Calculated properties

| Compound | Symmetry | Functional | Modulus of rigidity [GPa] | Modulus of elasticity [GPa] |
|---|---|---|---|---|
| tetragonal Ti₂LaBaN₄ | P4mm | DFT-r2SCAN | 35 | 97 |
| orthorhombic Sn₅Mn₈ | Pnma | DFT-r2SCAN | 44 | 107 |
| NiGaSi | P4/nmm | DFT-r2SCAN | 49 | 133 |
| orthorhombic RbCuO₄H₄ | Amm2 | r2SCAN+rVV10 | 11 | 31 |
| triclinic ordered GeSe₀.₂₅S₀.₇₅ | P1̄ | r2SCAN+rVV10 | 22 | 54 |
| LaCuZn4 | P-6m2 | DFT-r2SCAN | 42 | 110 |
| Hf4Ti2Os4Au3 | I4/mmm | DFT-r2SCAN | 77 | 204 |
| hexagonal NbAlO₃ | P6̄2m | DFT-r2SCAN | 112 | 284 |
| tetragonal CoFe₆Ge | P4/mmm | DFT-r2SCAN | 71 | 187 |
| monoclinic Sc₃CsO₅ | C2/m | r2SCAN+rVV10 | 32 | 84 |
| cubic BiLu₃S₆ | Ia3̄ | DFT-r2SCAN | 28 | 75 |
| trigonal Sc₂KO₂N | P3̄m1 | r2SCAN+rVV10 | 90 | 221 |